DFT results

Calculations on Hf2SnPtS8 [C2/m] with PBEsol yield a lowest Γ-point phonon frequency excluding acoustic modes (imaginary reported as negative) of -71.56 1/cm.
With BEEF-vdW, we obtain for YLiSTe [R$\bar{3}$m] a lowest Γ-point phonon frequency excluding acoustic modes (imaginary reported as negative) of 31.14 1/cm.
Calculations on TiSiC$_{2}$ [R3m] with HSE06 yield a lowest Γ-point phonon frequency excluding acoustic modes (imaginary reported as negative) of 79.63 1/cm.
Calculations on 3R-molybdenum disulfide (+3% strain along [11$\bar{2}$0], no Poisson relaxation) with BEEF-vdW yield a lowest Γ-point phonon frequency excluding acoustic modes (imaginary reported as negative) of 266.5 1/cm.
Calculations on Ga$_{2}$Sb [P6$_{3}$/mmc] with r2SCAN yield a lowest Γ-point phonon frequency excluding acoustic modes (imaginary reported as negative) of -52.51 1/cm.
Calculations on V4ZnCuC2 [P-6m2] with PBEsol yield a lowest Γ-point phonon frequency excluding acoustic modes (imaginary reported as negative) of 76.57 1/cm, a ρ$_{ph}$(300 K) in the ab plane of 50.73 uOhm cm, an e-ph resistivity at 300 K (I ∥ c) of 49.88 uOhm cm, a λ of 0.494 and an electron mean free path at 300 K of 3.223 nm.
With PBEsol, we obtain for CaYPd$_{4}$Mg$_{2}$ [P$\bar{6}$m2] a lowest Γ-point phonon frequency excluding acoustic modes (imaginary reported as negative) of 65.17 1/cm, a ρ$_{ph}$(300 K) in the ab plane of 10.22 uOhm cm, an e-ph resistivity at 300 K (I ∥ c) of 15.63 uOhm cm, a λ of 0.196 and an electron mean free path at 300 K of 13.08 nm.
With r2SCAN, we obtain for Rb$_{5}$AuO$_{2}$Te [P4/mmm] a lowest Γ-point phonon frequency excluding acoustic modes (imaginary reported as negative) of 45.46 1/cm, a mean κ$_{lat}$ (T = 300 K) of 0.970 W/(m·K), a basal-plane (⊥ c) lattice thermal conductivity at T = 300 K of 0.949 W/(m·K), a lattice contribution to the c-axis thermal conductivity at 300 K of 1.011 W/(m·K) and a Tr(κ$_{L}$)/3 at 300 K with zero isotopic mass variance of 0.974 W/(m·K).
Calculations on CaCo$_{3}$SnGe [P$\bar{6}$m2] (in the CaRh$_{3}$SnGe lattice) with PBEsol yield a lowest Γ-point phonon frequency excluding acoustic modes (imaginary reported as negative) of -28.00 1/cm.
With r2SCAN+D3(BJ), we obtain for gahnite (zinc aluminate) a lowest Γ-point phonon frequency excluding acoustic modes (imaginary reported as negative) of 195.1 1/cm, a ⟨ε$_{∞}$⟩ of 3.215, a directionally averaged long-wavelength refractive index of 1.793 and an extraordinary minus ordinary refractive index of 0.000. Measurements on it find a refractive index of 1.805 (spinel, at 589 nm).
With HSE06, we obtain for yttrium(III) selenide (Y$_{2}$Se$_{3}$) [Fddd] a lowest Γ-point phonon frequency excluding acoustic modes (imaginary reported as negative) of 43.48 1/cm.
With rVV10, we obtain for Te$_{2}$Se [P6$_{3}$mc] (uniaxial strain ∥ [1$\bar{1}$00]: +3%) a lowest Γ-point phonon frequency excluding acoustic modes (imaginary reported as negative) of 22.42 1/cm.
With rigid-ion Morse (force field), we obtain for SrCaSc$_{4}$O$_{8}$ [F$\bar{4}$3m] ((110) plane strained biaxially by +2.25%, remaining dimensions unchanged) a lowest Γ-point phonon frequency excluding acoustic modes (imaginary reported as negative) of 141.9 1/cm.
With PBEsol, we obtain for monoclinic MgBaB₂O₅ [C2, #5] (-1% biaxial strain parallel to (100)) a lowest Γ-point phonon frequency excluding acoustic modes (imaginary reported as negative) of 112.8 1/cm.
With PBEsol0+SOC, we obtain for BaAsH [P2$_{1}$/m] a lowest Γ-point phonon frequency excluding acoustic modes (imaginary reported as negative) of 51.99 1/cm.
Calculations on Mo$_{3}$Ni$_{2}$ [C2/m] with r2SCAN yield a lowest Γ-point phonon frequency excluding acoustic modes (imaginary reported as negative) of 129.9 1/cm.